crystal & space group & method & result \\
\hline
Lu$_3$O$_4$ & P2$_1$/c & r²SCAN & calculated least direct gap 0.37 eV \\
Cs$_2$HgTe & Fm-3m & HSE & calculated least direct gap 2.69 eV \\
KAl$_2$SbO$_6$ & Pna2$_1$ & r²SCAN & calculated least direct gap 3.36 eV \\
V$_2$MoO$_8$ & C2/m & HSE & calculated least direct gap 1.84 eV \\
NiFe$_2$SiO$_6$ & P-1 & HSE & calculated least direct gap 3.54 eV; density 4.68 g/cm³ \\
GeTeS & C2/c & r2SCAN+rVV10 & calculated least direct gap 1.06 eV \\
CsPbVSe$_4$ & P2$_1$2$_1$2$_1$ & HSE & calculated least direct gap 1.74 eV; calculated band gap with spin-orbit coupling 1.58 eV \\
Cs$_2$ZnSn & Cmcm & HSE & calculated least direct gap 1.07 eV; calculated band gap with spin-orbit coupling 1.07 eV \\
SrSc2SiO6 & P-1 & r²SCAN & calculated least direct gap 4.81 eV \\
ordered Cs$_{1.5}$Rb$_{0.5}$PbSn & Ibca & HSE & calculated least direct gap 0.93 eV \\
BiFeO3 & Cc & r2SCAN+rVV10 & calculated least direct gap 1.32 eV \\
Th$_2$BaP$_2$Se$_2$ & I-4 & r2SCAN+rVV10 & calculated least direct gap 1.08 eV \\
Hf$_6$O$_{12}$(O$_2$) & P-1 & r2SCAN+rVV10 & calculated least direct gap 2.76 eV \\
MnAl2Te4 & P-3m1 & HSE & calculated least direct gap 1.04 eV \\
aluminium tantalate & I4$_1$/a & HSE & calculated least direct gap 5.33 eV \\
Sc2SnSiSe6 & P-1 & r2SCAN+rVV10 & calculated least direct gap 1.65 eV \\